SiCl4 on Si-terminated NiSi2(111) with 8.7 Cl atoms per nm² preadsorbed, A = 1.15 nm² | r2SCAN+rVV10//rev-vdW-DF2 (remark: the same calculation in rev-vdW-DF2 missed its lab check on clean surfaces; the surface itself rearranges) | binding energy to the surface (negative if bound) -0.37 eV | adsorption energy relative to that on the clean surface (positive = destabilized) 0.05 eV
pyridine adsorbed on Cu(100), with half a layer of Cl in fourfold hollows (c(2×2)), coverage 0.99 × 10¹⁴ cm⁻², molecular state | rev-vdW-DF2 (remark: not checked against measurements) | ΔE_ads (negative means binding) -0.33 eV